We ran HSE06 on 2H-YCuO2 and found that its theoretical bandgap energy is 3.95 eV. In the lab, YCuO2 (phase not stated) shows an optical gap of 3.5 eV.

When AgReO4 [I4_1/a, tetragonal] is calculated with HSE06, the theoretical bandgap energy is 3.59 eV.